[DFT (r2SCAN)] Nd2Ti2O7 [P21/c]: density = 6.05 g/cm³, energy above competing phases = 13 meV/atom; vs measured: Nd2Ti2O7 (P21/m): density 5850 kg/m³
[r2SCAN+rVV10] BiPoI [#156]: density = 7.69 g/cm³, energy above competing phases = -40 meV/atom, cohesive energy = 2.51 eV/atom
[r2SCAN+rVV10] GaGe2Te3 [#156]: density = 5.77 g/cm³, cohesive energy = 3.25 eV/atom, states at Fermi level = 0.087 per eV per atom
[r2SCAN+rVV10] Tl3SbTe3 [R3m]: density = 7.48 g/cm³, energy above competing phases = 47 meV/atom, cohesive energy = 2.73 eV/atom
[DFT (r2SCAN)] Sc3Ir3SnP2 [#189]: density = 10.03 g/cm³, energy above competing phases = 10 meV/atom, cohesive energy = 5.99 eV/atom, states at Fermi level = 0.33 per eV per atom
[r2SCAN+D4] rock-salt GeTe: density = 6.37 g/cm³, energy above competing phases = 52 meV/atom; vs measured: density 6.19 g/cm³ (β, cubic)
[r2SCAN+rVV10] NaAuTe [#62]: density = 7.02 g/cm³, energy above competing phases = 26 meV/atom, cohesive energy = 3.04 eV/atom
[DFT (r2SCAN)] BaPo2 [#136]: density = 5.91 g/cm³, energy above competing phases = 458 meV/atom, cohesive energy = 2.93 eV/atom
[r2SCAN+rVV10] K2PtAs2 [#63]: density = 5.15 g/cm³, cohesive energy = 3.41 eV/atom
[r2SCAN+rVV10] LuSbTe [#129]: density = 8.79 g/cm³, energy above competing phases = 6 meV/atom, cohesive energy = 4.43 eV/atom, states at Fermi level = 0.16 per eV per atom
[DFT (r2SCAN)] Na2PtO2 [#71]: density = 6.74 g/cm³, energy above competing phases = -30 meV/atom
[r2SCAN+rVV10] Rb2TlAgBr6 [#14]: density = 4.96 g/cm³, energy above competing phases = -14 meV/atom, cohesive energy = 2.77 eV/atom